| Crystal | Symmetry | System | Method | Remark | Result | lab value |
|---|---|---|---|---|---|---|
| MgPtNiIn | F-43m, No. 216 | pressure: 4 GPa | r2SCAN | - | atomic volume 15.2 Å3/atom | - |
| LaRuZn₄ | F-43m, No. 216 | - | HSE06 | - | atomic volume 17.0 Å3/atom | - |
| NiW8 | I4/mmm | - | MACE-MPA-0 (machine-learned potential) | - | bulk modulus 309 GPa | - |
| NbW₃S₇Te | P3m1, No. 156 | - | rVV10 | - | atomic volume 19.8 Å3/atom | - |
| Sc₃Sn | Pm-3m, No. 221 | - | WC | - | atomic volume 22.1 Å3/atom | - |
| Co₂Cu₂NiAl₅ | P-1, No. 2 | - | r2SCAN+rVV10 | doubtful: it includes the strain energy of another functional's geometry | enthalpy of formation -0.42 eV atom⁻¹ | - |
| RuRhCo₂Al₄ | I4/mmm, No. 139 | under biaxial strain of +1.5% in the (001) plane, other dimensions fixed | LDA | - | density of states within about 0.2 eV of the Fermi energy 0.307 states/eV per atom | - |
| beta-InSe | P63/mmc | - | r2SCAN+D3(BJ) | - | atomic volume 29.7 Å3/atom | - |
| Hf₂CrIr₂CuGa₂ | P-4m2, No. 115 | - | v2-sregTM | - | total magnetic moment per atom 0.23 μB per atom | - |
| YSi2 | C2/c | on the lattice of NpSi2 | HSE06 | - | calculated band gap Eg 0.00 eV | unstrained YSi2 (phase not stated): band gap = 0 eV (metallic, no gap) |
| KCdCO3Cl | P-6m2 | - | r2SCAN | doubtful | reciprocal of the direction-averaged inverse hole effective mass 4.963 m_e | - |
| ReV₂S₂Se₄ | P3m1, No. 156 | - | r2SCAN+rVV10 | - | mass density 6.058 g/cm^3; average nearest-neighbor distance 2.455 Å; unit cell dimension a 3.306 Å; unit-cell parameter c 19.35 Å; mean distance d_avg of the 6 nearest atoms from the V site 2.484 Å | - |
| Hf4TaN4 | I4/m | - | PBEsol | - | elastic stiffness constant C33 525.5 GPa; elastic stiffness constant C44 125.3 GPa; ν_VRH 0.253; speed of sound (longitudinal, polycrystalline) 5.746 km s⁻¹; polycrystalline transverse sound velocity 3.303 km s⁻¹; ΘD (elastic) 473.1 K | - |
| LaAu₂Cd₂ | I4/mmm, No. 139 | - | HSE06 | - | calculated band gap Eg 0.00 eV | - |
| Ba₂TlSbO₆ | P4/mmm, No. 123 | - | MACE-MPA-0 (machine-learned potential) | - | enthalpy of formation -1.97 eV atom⁻¹ | - |
| silver metasilicate | P2₁2₁2₁, No. 19 | - | r2SCAN | - | reciprocal of the direction-averaged inverse hole effective mass 2.093 m_e | - |
| Ti₄AuAsP₂ | P-6m2, No. 187 | - | MACE-MPA-0 (machine-learned potential) | without LO-TO splitting | ω_max(Γ) 329 cm⁻¹ | - |
| C₂₇H₂₀OSe₂ | P-1, No. 2 | - | HSE06+D3 | - | calculated Eg (direct) 2.515 eV; reciprocal of the direction-averaged inverse hole effective mass 4.793 m_e | - |
| LiCu₂AgZrSe₄ | P-42m, No. 111 | [001], [100] shear strain component = +4.5% | HSE06 | - | average nearest-neighbor distance 2.533 Å; distance from silver to the closest atom in its first coordination shell 2.697 Å; maximum distance from Ag to its first-shell neighbors 2.713 Å | - |
| Li₅Ge | R32, No. 155 | - | r2SCAN | doubtful: the cell is unstable against strain in DFT | elastic stiffness constant C11 28.46 GPa; elastic stiffness constant C12 41.39 GPa; elastic stiffness constant C13 5.56 GPa; elastic stiffness constant C33 72.61 GPa; elastic stiffness constant C44 9.38 GPa | - |
| BeHg6Te7 | R3 | - | PET-OMAD-S (machine-learned potential) | - | enthalpy of formation -0.16 eV atom⁻¹ | - |
| CdClI | P2₁/m, No. 11 | - | r2SCAN-L | doubtful: it includes the strain energy of another functional's geometry | enthalpy of formation -1.07 eV atom⁻¹ | - |
| ZrPdSi | Pnma, No. 62 | - | r2SCAN | - | shear modulus (VRH average) 97.74 GPa; VRH Young's modulus 246.5 GPa; ν_VRH 0.261; speed of sound (longitudinal, polycrystalline) 6.302 km s⁻¹; polycrystalline transverse sound velocity 3.585 km s⁻¹; ΘD (elastic) 466.7 K | - |
| Cs₂HfO₃ | Cmcm, No. 63 | - | MACE-MPA-0 (machine-learned potential) | - | atomic volume 22.3 Å3/atom | - |
| B2 CoGa | Pm-3m | at 10 GPa | HISS | - | calculated band gap Eg 0.00 eV | - |
| CsFeI3 | P63/mmc | spins alternating (0001) planes | WC | - | total magnetic moment per atom 0.00 μB per atom | - |
| Mn2Co3Ni5 | P4/mmm | on the lattice of Mn2Pt3Ni5 | optPBE-vdW | - | density of states within about 0.2 eV of the Fermi energy 1.267 states/eV per atom; spin polarisation near the Fermi level -71.59 %; largest local magnetic moment (spin contribution) 3.520 Bohr magnetons | - |
| CsCdBiBr₆ | P-31c, No. 163 | - | PET-MAD-S 1.6 (machine-learned potential) | - | lowest optical phonon frequency at Γ (imaginary shown as negative) 14.85 cm⁻¹ | - |
| In₂AlP₂Sb | P-3m1, No. 164 | - | LDA (VWN) | - | density of states within about 0.2 eV of the Fermi energy 0.394 states/eV per atom | - |
| MgVO₃ | Cmcm, No. 63 | (100) in-plane biaxial strain of +0.8% | HSE06 | - | calculated band gap Eg 4.02 eV | - |
| Ag₃CuS₂ | I4₁/a, No. 88 | (001) in-plane biaxial strain of +1.6% | r2SCAN | - | perpendicular strain ε⊥ along the (001) normal -1.513 % | - |
| Ni2AuIn2 | P3m1 | - | LDA | - | atomic volume 16.0 Å3/atom | - |